formula, symmetry, system, functional, remark, result, lab value
Ta3Pd, Pm-3n, -, EAM (force field), -, polycrystalline Poisson's ratio ν (Hill average) 0.376; longitudinal wave speed cL in a polycrystal 4.064 km s⁻¹; transverse elastic wave velocity in the polycrystal 1.813 km s⁻¹; θD from the mean sound velocity 230.9 K, -
monoclinic SrMg8Zn4, "C2/m, #12", "neutral Mg_Zn defect, 26-atom cell", MS-PBEl, doubtful, average DOS within approximately ±0.4 eV of the Fermi level 0.378 states/eV per atom, -
Nb2CuZn3, P63/mmc, "(10-10) surface, 8.7 Å film", HSE06, -, average DOS within approximately ±0.2 eV of the Fermi level 0.383 states/eV per atom, -
(1 1 0)-oriented cubic BaMgGe surface, "P213, #198", 15.3 Å film, SevenNet-l3i5 (machine-learned potential), -, surface energy γ 0.4 J/m2, -
Zr2Ti3Si4, P21/c, "(010) surface, 6.8 Å film", HSE06, -, average DOS within approximately ±0.2 eV of the Fermi level 0.538 states/eV per atom, -
hexagonal YRh2Sn, "P63/mmc, #194", -, HSE06, -, average DOS within approximately ±0.4 eV of the Fermi level 0.523 states/eV per atom, -
CsRbSb2S4, C2, "(100) surface, 11.8 Å film", HSE06, -, surface energy γ 0.2 J/m2, -
rhombohedral Ge2Te3, "R-3m, #166", "two-dimensional crystal, 1 layer", rev-vdW-DF2, -, theoretical bandgap 0.0 eV, -
tetragonal VPt2Pd, "P4/mmm, #123", "neutral Vac_Pd defect, 32-atom cell, from the pure elements", SevenNet-l3i5 (machine-learned potential), -, formation enthalpy 1.6 eV, -
post-perovskite MgGeO3, Cmcm, "(110) surface, 10.8 Å film", PBEsol, -, E_vac − E_VBM 6.4 eV, -
(1 0 1)-oriented tetragonal LaSc5Rh4 surface, "P4/mmm, #123", 12.6 Å film, optB88-vdW, -, vacuum work function 3.7 eV, -
Heusler Co2MnGa, Fm-3m, "Ru substituting for Mn, 1 in 8", PBEsol, -, ΔE_sub 1.0 eV, -
monoclinic TeO3, "C2/m, #12", "two-dimensional crystal, 3 layers", HSE06+D3, -, me* 0.41 mₑ, -
ReTe2, -, "thin (001)-oriented layer, about 13 Å thick", LDA, -, vacuum work function 4.8 eV, -
hexagonal NbC2, "P63/mmc, #194", -, r2SCAN, -, average DOS within approximately ±0.4 eV of the Fermi level 0.351 states/eV per atom, -
ZnO, F-43m, "As substituting for Zn, 1 in 16", SCAN+rVV10, -, theoretical widest gap in the density of states around EF 1.273 eV; theoretical HOMO-LUMO energy gap ΔEHL 0.000 eV, "undoped ZnO (zinc blende, F-43m): band gap = 3.27 eV"
V2CrMn, Fm-3m, "(110) surface, 6.1 Å film", PBEsol, -, surface energy γ 3.5 J/m2, -
Ba6O5F, C2/m, "(010) surface, 17.4 Å film", optB88-vdW, doubtful: it includes the strain energy of another functional's geometry, surface energy γ 1.3 J/m2, -
(0 0 1)-oriented monoclinic TiNbSi4 surface, "C2/m, #12", 14.3 Å film, MS-PBEl, -, average DOS within approximately ±0.2 eV of the Fermi level 0.445 states/eV per atom, -
(10-11)-oriented hexagonal SrO surface, "P63/mmc, #194", 6.0 Å film, rMS-RPBEl, doubtful: it includes the strain energy of another functional's geometry, surface energy γ 0.9 J/m2, -
(11-20)-oriented trigonal MgBeZnTe3 surface, "P3m1, #156", 6.4 Å film, HSE06, -, theoretical minimum vertical band gap 2.686 eV, -
(1 0 0)-oriented tetragonal YCoRuGe2 surface, "I-4m2, #119", 4.0 Å film, HSE06, doubtful, vacuum work function 4.3 eV, -
(11-20)-oriented hexagonal ScPo surface, "P63/mmc, #194", 8.0 Å film, PBEsol, -, vacuum work function 3.5 eV, -
La2PAs, P4/mmm, "neutral P interstitial, 32-atom cell", vdW-DF2, -, average DOS within approximately ±0.4 eV of the Fermi level 0.197 states/eV per atom, -
(1 1 0)-oriented orthorhombic SrHN surface, "Cmcm, #63", 12.0 Å film, LDA, -, theoretical minimum vertical band gap 1.060 eV, -
cubic HfNbMnCo, "F-43m, #216", "neutral V_Hf defect, 32-atom cell", PBEsol+DMFT, -, largest paramagnetic-state d-shell local moment at long times 0.671 Bohr magnetons; largest instantaneous d-shell magnetic moment 1.888 Bohr magnetons, -
tetragonal Ca2Au3InAl4, "P-4m2, #115", "neutral In_Au defect (5-fold site), 30-atom cell", HSE06, -, average DOS within approximately ±0.4 eV of the Fermi level 0.344 states/eV per atom, -
monoclinic Sc2AlN3, "C2/m, #12", -, r2SCAN+D3(BJ), doubtful: it includes the strain energy of another functional's geometry, formation energy from the elements -1.9 eV/atom, -
orthorhombic TaVAl, "Imma, #74", -, r2SCAN, -, a-axis length 4.971 Å; b-axis lattice constant 5.077 Å; c-axis length 7.310 Å, -
(1 0 0)-oriented tetragonal Ni6SbTe2 surface, "I4mm, #107", 7.5 Å film, HSE12, -, theoretical bandgap 0.0 eV, -
LiSbO2, P21/m, -, MN15, -, theoretical bandgap 5.6 eV, -
(1 0 1)-oriented tetragonal Sc2HfIn3 surface, "P4/mmm, #123", 12.2 Å film, r2SCAN, -, average DOS within approximately ±0.2 eV of the Fermi level 0.793 states/eV per atom, -